Calculated properties

SbCl(OH)5⁻ (aq), octahedrally coordinated, singlet spin state by ωB97M-V/SMD//B3LYP-D4 with no outer waters -> Wiberg bond order of the Sb–Cl bond 0.52, smallest Wiberg bond order among the Sb–OH bonds 0.57, highest WBI among the Sb–OH bonds 0.59